Simulation summary

Compound & Space group & Theory & Result \\
\hline
Pd$_2$YLa$_2$ & P4/mbm & DFT (r2SCAN) & imaginary part of the interband dielectric function at 3 eV 10; imaginary part of the interband dielectric function at 5 eV 6.2 \\
PbBiPuO6 & P-31c & DFT (r2SCAN) & hole effective mass m$_h$* in the (001) plane 4.8 m_e; c-axis hole mass m$_h$,c 1.6 m_e \\
Cu$_3$Te$_2$O$_6$F$_2$ & C2/m & r2SCAN+U+rVV10 & V/N 14.3 Å³ per atom \\
KTlBaF6 & P-31c & DFT (r2SCAN) & electron effective mass 0.96 m_e \\
TlIBr$_5$ & P$\bar{1}$ & r2SCAN+rVV10 & calculated direct band gap 1.46 eV; calculated SOC-corrected band gap 1.31 eV \\
AgLa$_4$C & C2/c & DFT (r2SCAN) & plasma energy ħω_p 2.01 eV; r.m.s. Fermi speed 2.41 ×10⁵ m/s; ρ$_{0λ}$ product 31.5 ×10⁻¹⁶ Ω m²; lowest plasma frequency ω$_p$ 1.81 eV; largest principal plasma frequency 2.20 eV; resistivity–mean free path product along the best axis 28.2 ×10⁻¹⁶ Ω m² \\
Al$_2$AuSc & Cmcm & DFT (r2SCAN) & Bader partial charge averaged over Sc sites 1.51 e; Bader partial charge averaged over Au sites -3.01 e; Bader partial charge averaged over Al sites 0.75 e \\
ReSbO$_2$F$_8$ & P2$_1$/c & r2SCAN+rVV10 shifted to the HSE06 gap & refractive index at 589 nm nearly normal to the bc plane 1.65; n at 589 nm along the indicatrix axis 3° from the crystallographic c axis 1.69; refractive index n along [010] at λ = 589 nm 1.77 \\
PaTbSe$_4$ & C2/m & r2SCAN+rVV10 & hole density-of-states effective mass 0.75 m_e; effective density of states at the valence band edge at 300 K 1.6e+19 per cm³; E(VB) − E(VB−1) 0.70 eV \\
Pt$_2$La$_2$Ca$_3$ & C2/m & DFT (r2SCAN) & nearest-neighbour bond length d(La–Pt) 2.83 angstrom; nearest-neighbour bond length d(Ca–Pt) 3.10 angstrom \\
Dion–Jacobson rubidium lanthanum tantalate & - & DFT (r2SCAN) & electron occupation of the 5d subshell per tantalum atom 2.4; occupied Ta 5d band center relative to the valence band maximum -3.66 eV; electron occupation of the 2p subshell per oxygen atom 4.9; occupied O 2p band center relative to the valence band maximum -2.27 eV \\
Ca3Ni8Pt & R-3m & DFT (r2SCAN) & partial DOS of Ca 3d states at E$_F$ per eV and Ca atom 0.15; partial DOS of Ni 3d states at E$_F$ per eV and Ni atom 0.73; partial DOS of Pt 5d states at E$_F$ per eV and Pt atom 0.24 \\
C$_{13}$H$_{15}$N$_3$O$_3$ & Cc & r2SCAN+rVV10 shifted to the HSE06 gap & photon energy hν at the 1 per micron onset of direct absorption 4.29 eV; calculated onset–gap separation (E$_{onset}$ − E$_{gap}$) 0.01 eV; photon energy hν at the 10 per micron onset of direct absorption 4.33 eV; α at 589 nm (direct transitions only) 0.00 per μm; photovoltaic efficiency limit of a 0.5 μm film from direct optical transitions 0.0 % \\
Ga$_3$Pt$_5$La$_2$ & Ibam & DFT (r2SCAN) & real part of the dielectric function at 633 nm -4.3; imaginary part of the dielectric constant at a wavelength of 633 nm 14 \\
TcK$_2$O$_2$F$_4$ & C2/m & DFT (r2SCAN) & V/N 14.8 Å³ per atom \\
ZnZr$_2$La & P4mm & DFT (r2SCAN) & spectral width of the hyperbolic regime 0.00 eV; absorptive part ε$_2$ of the interband dielectric function averaged from 800 to 2500 nm 53 \\